First-principles data

Within r²SCAN on r²SCAN+rVV10 geometries, a surface O atom (bonded to 2 Hf, and to Ti of the adsorbate; 0.5 Å below the adsorbate-free surface's top heavy atom) beside intact adsorbed TiI4 on hydroxylated monoclinic HfO2(-111), with 2.3 terminal OH and 2.3 bridging OH per nm² (coverage 0.76 per nm²) (remark: a bond of the surface opens) is found to have a Bader charge of O (ground state) of -1.15 e and a Bader charge of O (with the core hole, counting its charge) of -0.75 e.
Within r2SCAN, Ta on Hf's site next to interstitial H in HfZrO4 [Pc] (polar orthorhombic phase, Hf and Zr in alternate (001) planes, charge -2, atom: O with 2 Zr at 2.16 to 2.29 Å, 1 Hf at 2.23 Å and 1 Ta at 2.27 Å, 2.3 Å from the defect) is found to have a Bader charge of O (ground state) of -1.33 e and a change in the Bader charge of O (from the perfect crystal) of 0.01 e.
Within r²SCAN on r²SCAN+rVV10 geometries, an O atom (bonded to H and C; donating an H bond to O) of intact adsorbed hexafluoroacetylacetone (enol) on fluorinated ZnO(10-10) surface of wurtzite, 11.9 F per nm² (coverage 0.75 per nm²) (remark: the surface is metastable, as it has a lower form; at best metastable, as a reacted form is lower; a bond of the surface opens; less sure, as electrons probably drifted into a level that the hole pulls down) is found to have a Bader charge of O (with the core hole, counting its charge) of -0.73 e and an adsorbate's gain of Bader electrons with the core hole (which overstates the charge transfer) of 0.17.
Within r2SCAN, Cl on O's site next to Mg on Zr's site in monoclinic ZrO2 [P21/c] (charge +3, on the O site with 3 Zr at 2.05 to 2.16 Å, atom: O with 1 Cl at 1.65 Å, 1 Mg at 2.18 Å and 2 Zr at 2.28 to 2.72 Å, 1.7 Å from the defect) is found to have a Bader charge of O (ground state) of -0.95 e and a change in the Bader charge of O (from the perfect crystal) of 0.35 e.